- C14 MgCo$_{2}$: DFT (PBE) density 5.93 g/cm³, energy above competing phases -15 meV/atom, cohesive energy 3.87 eV/atom, states at Fermi level 1.14 per eV per atom
- KOs2O6 [P-31m]: r2SCAN meta-GGA density 6.20 g/cm³, energy above competing phases 64 meV/atom, cohesive energy 5.06 eV/atom, states at Fermi level 0.41 per eV per atom
- orthorhombic lutetium manganite: r2SCAN+U density 8.38 g/cm³
- Ba$_{2}$SnSb$_{4}$ [No. 115]: DFT (PBE) density 5.75 g/cm³, energy above competing phases 79 meV/atom, cohesive energy 3.09 eV/atom, states at Fermi level 0.19 per eV per atom